Calculated properties

| Crystal | Symmetry | Functional | Remark | Formation energy [eV per atom] |
|---|---|---|---|---|
| TiCuAl2 | P4/mmm | LDA | - | -0.41 |
| TiIn3 | I4/mmm | OFR2 | - | -0.11 |
| HfCu6Ga | P4/mmm | LAK | doubtful: it includes the strain energy of another functional's geometry | 0.02 |
| Zr6PtAl2 | P-62m | HSE | - | -0.57 |